With r²SCAN, we obtain for cubic Y$_2$RuRh (Fm-3m) a volume of 19.7 Å³/atom.

With r²SCAN, we obtain for hexagonal Nb$_2$CoAl$_3$ (P6$_3$/mmc) a largest spin moment within a sphere of 1.01 μB, a mean spin splitting in the top 1 eV of filled states of 0.035 eV, a mean spin splitting in the bottom 1 eV of empty states of 0.045 eV, a largest spin polarisation of a current of 0.0 % and a best other order less best altermagnet of 2.4 meV per magnetic atom.

With r2SCAN+rVV10, we obtain for tetragonal Ca$_4$NTe$_2$ (I4/mmm) a states at Fermi level with spin-orbit coupling of 0.46 per eV per atom.

Calculations on Zr5Mn4Pt (P4/mmm) with r²SCAN yield a calculated band gap with spin-orbit coupling of 0.00 eV.

Calculations on (NH4)2In2B2P4O16(OH)2 (P-1) with r²SCAN yield a gap slope with pressure of 83.4 meV/GPa, a calculated gap slope with log volume of -5.00 eV, a calculated least direct gap slope with log volume of -5.00 eV and a hydrostatic bulk modulus of 60.0 GPa.

With r2SCAN+rVV10, we obtain for CsRb2Cu3As2 (R-3m) a distance to the next valence band of 0.00 eV.

Calculations on K2BaBe2F8 (R-3m) with r²SCAN yield a volume of 13.8 Å³/atom.

With r²SCAN, we obtain for tetragonal NbPt$_4$Zn$_3$ (P4/mmm) a width of hyperbolic range of 0.00 eV and a mean interband ε2 from 800 to 2500 nm of 37.

Calculations on monoclinic Sr$_2$ZnGaN (P2$_1$/m) with r²SCAN yield an electrons per atom (filled shells, Zn 3d) of 9.9, a band centre from the Fermi level (filled shells, Zn 3d) of -7.06 eV, an electrons per atom (filled shells, Ga 4s) of 1.7, a band centre from the Fermi level (filled shells, Ga 4s) of -5.66 eV, an electrons per atom (filled shells, Ga 4p) of 2.9 and a band centre from the Fermi level (filled shells, Ga 4p) of -1.16 eV.

With r2SCAN+rVV10, we obtain for monoclinic K$_2$AgPu$_2$S$_6$ (C2/m) a nearest neighbours (Ag–S) of 2.55 Å, a nearest neighbours (Pu–S) of 2.65 Å and a nearest neighbours (K–S) of 3.13 Å.

Calculations on MgTiW(PO4)3 (Cc) with r2SCAN+U yield an electron mass (at 2° from the normal to the bc plane) of 3.4 m_e and an electron mass (along b) of 30 m_e.

With r²SCAN, we obtain for Ca2NiPd3As4 (P-4m2) a width of hyperbolic range of 0.00 eV and a mean interband ε2 from 800 to 2500 nm of 39.